Crystal & System & Method & Remark & Donor ionization energy (+/0) [eV] & Trap level E$_t$ − E$_v$ (+/0) [eV] \\
\hline
N on O's site in amorphous InGaZnO4 (cooled at 3 K/ps) & at an O site originally bonded to Ga at 1.85 Å, Zn at 1.97 Å, Zn at 2.14 Å, In at 2.21 Å & DFT (r2SCAN) & a learned potential made the glass; not checked against measurements, and a related check on crystals missed; a single hole may be bound too weakly; one site in one model; includes a lasting rearrangement of the glass & 1.15 & 0.28 \\